{"formula": "argutite (germanium(IV) oxide)", "case": "+6.75% shear deformation between [001] and [110]", "xc": "HSE06", "remark": "doubtful: two programs disagree under PBEsol", "calculated smallest direct gap [eV]": 3.781, "experiment": "unstrained GeO2 (rutile, P42/mnm): band gap 4.68 eV"}